crystal & system & method & remark & N Bader charge (ground state) [e] & final-state Bader charge of N, including the core-hole charge [e] \\
\hline
a-Si3N4 whose surface holds 4.3 F and 4.3 NH per nm² & surface N atom (bonded to H and 2 Si, and to Al of the adsorbate; 0.8 Å below the adsorbate-free surface's top heavy atom) beside intact adsorbed AlCl3, θ = 0.86 nm⁻² & r²SCAN on r²SCAN+rVV10 geometries & one small patch, and a learned potential made the glass; the surface is metastable, as it has a lower form & -2.03 & -1.63 \\